Computed values

Crystal & Symmetry & Functional & Result \\
\hline
Ir$_2$MoPt & No. 40 & r²SCAN & Ir–Ir nearest-neighbor distance 2.70 Å; nearest-neighbour bond length d(Mo–Ir) 2.71 Å; nearest-neighbour bond length d(Ir–Pt) 2.72 Å \\
F$_2$NiPt & No. 166 & r2SCAN+U+rVV10 & density of states at the Fermi level with spin-orbit coupling 0.29 per eV per atom \\